{"formula": "L12 Pt3Cd(111) surface", "case": "6.9-Å-thick slab", "xc": "vdW-DF-C09", "WF [eV]": 5.11}
{"formula": "tetragonal ordered Cs0.5K0.5F", "sg": "P4/mmm", "case": "neutral vacant fluorine site (next to 4 Cs and 2 K), cell size N_atoms = 32", "xc": "PBEsol", "net μ_spin per cell [Bohr magnetons]": 0.940, "largest atomic spin magnetic moment [Bohr magnetons]": 0.018}